DFT results

Formula & Symmetry & Case & Method & Remark & Result \\
\hline
clean W(110) & - & surface W atom (bonded to 10 W, and to F of the adsorbate; 0.1 Å above the adsorbate-free surface's top heavy atom; one of 2 alike) beside adsorbed atomic F, coverage 0.88 × 10¹⁴ cm⁻² & r2SCAN ΔSCF on r2SCAN+rVV10 geometries & its lab check passed, but had no case like this & Fermi-referenced W 4f7/2 XPS binding energy calibrated to a single measured peak 31.42 eV; ΔBE(W 4f7/2) vs. the substrate peak 0.03 eV; W 4f7/2 BE shift from the substrate line (initial-state part only) 0.19 eV; final-state relaxation term in BE(W 4f7/2) − BE(substrate W 4f7/2) -0.16 eV \\
CHCHCCHCHO(a) → CCHCCHCHO(a) + H(a) on the Ru(0001) facet & - & - & harmonic transition-state theory on optB88-vdW//rev-vdW-DF2 & the same calculation in rev-vdW-DF2 missed its lab check on barriers & log10(k$_f$/s⁻¹) at 200 °C 10.1; log10(k$_f$/s⁻¹) at 300 °C 10.7; log10(k$_f$/s⁻¹) at 400 °C 11.1; log10 of the reverse rate coefficient in s⁻¹ per surface site at 300 °C, for unit coverages of the reacting species 8.0 \\
gas-phase ion-pair formation e⁻ + ZnEt(NHtBu) → ZnEt⁻ + NHtBu⁺ (rearranged) + e⁻ & - & - & ωB97M-V//ωB97X-D3(BJ) & not checked against measurements & thermochemical threshold E$_{th}$(0 K) 7.46 eV \\
monoclinic ZrO$_2$ & - & mercury substituting for zirconium, spin magnetic moments of 1 and 0 μB in charge states -3 and -4, respectively & r2SCAN & one charge is never the lowest (negative U); it has rearranged away from the named sites & ΔQ in the one-dimensional configuration coordinate diagram (-3/-4) 6.33 amu^½ Å; maximum atomic displacement between charge states -3 and -4 0.41 Å \\
gas-phase dissociative electron attachment e⁻ + SnCl3(NEt2) → SnCl3⁻ + NEt2 & - & - & B2GP-PLYP-D3(BJ)//ωB97X-D3(BJ) & not checked against measurements & thermochemical threshold E$_{th}$(0 K) -1.53 eV \\
bixbyite In$_2$O$_3$ & Ia$\bar{3}$, #206 & phosphorus substituting for oxygen, spin magnetic moments of 1 and 0 μB in charge states +2 and +1, respectively & DD-r2SCAN & it has rearranged away from the named sites; one charge is never the lowest (negative U) & ΔQ in the one-dimensional configuration coordinate diagram (+2/+1) 2.63 amu^½ Å; maximum atomic displacement between charge states +2 and +1 0.13 Å \\
amorphous HfO2 with 6.7 F per nm² & - & reaction Hf(C2H5)3* + F* + C2H6(g) → Hf(C2H5)4* + HF(g) at a top Hf atom (originally bonded to 5 F and 1 O), 1.19 nm² cell & HSE06-D3(BJ)//r2SCAN+rVV10 & not checked against measurements; a state may be metastable; one patch of a glass that a learned potential made; the surface is metastable, as it has a lower form & reaction energy for uptake of the ligand 3.19 eV \\
α-quartz SiO$_2$ & P3$_2$21, #154 & iron substituting for silicon, charge 0, spin 2, about C2 symmetry, nucleus: Si with 4 O at 1.61 to 1.62 Å, 3.13 Å from the atom with the most spin, mean of 2 alike & DD-PBE0 on HSE06 geometries & the isotropic part lacks core polarization & ²⁹Si isotropic hyperfine coupling constant -5.63 MHz; ²⁹Si dipolar hyperfine coupling T (A∥ = a$_{iso}$ + 2T) -0.84 MHz \\